Calculated properties

HfZrO$_4$ (Pc), complex of a gallium dopant on a hafnium site and a nitrogen dopant on an oxygen site, polar orthorhombic phase, Hf and Zr in alternate (001) planes, charge +3, spin 1/2, on the O site with 1 Hf and 2 Zr at a mean 2.11 Å, about C1 symmetry, nucleus: Hf with 7 O at 2.09 to 2.27 Å, 2.98 Å from the atom with the most spin by PBEsol on HSE06 geometries (remark: the isotropic part lacks core polarization) → A$_{iso}$(¹⁷⁷Hf) 23.4 MHz, ¹⁷⁷Hf dipolar HFC A$_{dip}$ (A∥ = A$_{iso}$ + 2A_dip) 2.26 MHz
ferroelectric orthorhombic HfO$_2$, complex of an aluminum dopant on a hafnium site and a tantalum dopant on a hafnium site, charge +1, spin 1/2, about C1 symmetry, nucleus: Hf with 7 O at 2.01 to 2.33 Å, 2.33 Å from the atom with the most spin by hybrid DFT (HSE06) (remark: the electron may be partly the host's own; the isotropic part lacks core polarization) → A$_{iso}$(¹⁷⁷Hf) -8.48 MHz, ¹⁷⁷Hf dipolar HFC A$_{dip}$ (A∥ = A$_{iso}$ + 2A_dip) -0.17 MHz
hafnon (HfSiO$_4$), complex of a phosphorus dopant on a silicon site and a phosphorus dopant on a silicon site, charge +1, spin 1/2, about C1 symmetry, nucleus: Hf with 8 O at 2.10 to 2.37 Å, 3.52 Å from the atom with the most spin by DD-PBE0 on HSE06 geometries (remark: this charge is never the stable one; the isotropic part lacks core polarization) → A$_{iso}$(¹⁷⁷Hf) -6.66 MHz, ¹⁷⁷Hf dipolar HFC A$_{dip}$ (A∥ = A$_{iso}$ + 2A_dip) 0.41 MHz